First-principles data

surface reaction CO2(a) → CO(a) + O(a) on the Si termination of tetragonal MoSi2(112) in the presence of 7.3 preadsorbed O atoms per nm², 1.24 nm² cell; optB88-vdW//rev-vdW-DF2 (remark: the same calculation in rev-vdW-DF2 missed its lab check on clean surfaces' barriers; the surface itself rearranges; the layer rearranges into a lower form than its reference; the layer has a lower arrangement that the search missed; counts from the reactant's rearranged layer; the top may be too high, as its layer is in a higher form than the reactant's; may include a further rebuilding of the surface; only an estimate, as no saddle converged); barrier height from the adsorbed reactant to the transition state 0.97 eV; reverse barrier referenced to the products adsorbed separately 1.57 eV